Calculated properties

(100)-oriented tetragonal Ge$_2$Sn surface (I-4m2), 4.2 Å thick hydrogen-passivated film by hybrid DFT (HSE06) (remark: doubtful: it includes the strain energy of another functional's geometry) → γ (relative to bulk and molecular H$_2$) 0.327 J/m2
(100)-oriented tetragonal As$_2$Ni$_7$Te surface (I4/mmm), film 7.6 angstroms in thickness by BEEF-vdW (remark: doubtful: it includes the strain energy of another functional's geometry) → surface energy σ 0.75 J/m2
SrMg5P4 (P-3m1) by HISS → calculated E$_{gap}$ 2.18 eV
(010)-oriented orthorhombic CsHg$_2$InSe$_4$ surface (I222), film 12.6 angstroms in thickness by WC (remark: doubtful: it includes the strain energy of another functional's geometry) → surface energy σ 0.13 J/m2